Calculated properties

Formula; Space group; Functional; Result
Ac2Lu4O8IBr; I4/mmm; r2SCAN; harmonic average of the effective mass of holes over crystal directions 1.454 m_0
C3Si3N8; P-6; r2SCAN; K0 288 GPa
SnPtS3Se; Pm; rev-vdW-DF2; formation enthalpy -0.5 eV atom⁻¹
Ru3Rh2Co2; R-3m; r2SCAN; "density of states within about 0.2 eV of the Fermi energy 1.145 states/eV per atom; spin polarisation in the vicinity of the Fermi level -14.51 %; maximum local spin moment 1.983 μB"